Simulation summary

| formula | symmetry | case | method | remark | result |
|---|---|---|---|---|---|
| α-CoV2O6 | C2/m | - | r2SCAN+U | - | calculated band gap 2.38 eV |
| Y2Te5O13 | P-1 | - | r2SCAN+rVV10 | - | shear modulus 32 GPa; Young's modulus 79 GPa |
| MgGa2N2 | P3m1 | - | HSE06 | - | calculated least direct gap 2.18 eV |
| Re$_2$BaB$_2$ | I4/mmm | - | a learned potential, on a structure that the potential relaxed and DFT didn't | - | volume by a learned potential, on a structure that it relaxed and DFT didn't 18.71 Å³ per atom; formation energy by a learned potential, on a structure that it relaxed and DFT didn't 0.014 eV per atom; energy above rivals by a learned potential, on a structure that it relaxed and DFT didn't 269 meV per atom |
| Al$_6$Au$_2$Ag(01-12) surface | P-3m1 | - | r2SCAN | - | surface energy 1.25 J/m2 |
| W2MoSe6 | P63/mcm | neutral Se vacancy, Se-rich | r2SCAN+rVV10 | - | formation energy 3.04 eV |
| Si$_5$B$_{11}$C$_5$P$_{11}$(110) surface | Pmm2 | - | r2SCAN+rVV10 | may be polar | surface energy 2.78 J/m2 |
| Nb3As | Pm-3n | - | r2SCAN | - | density 8.72 g/cm³; cohesive energy 5.95 eV/atom; states at Fermi level 0.358 per eV per atom |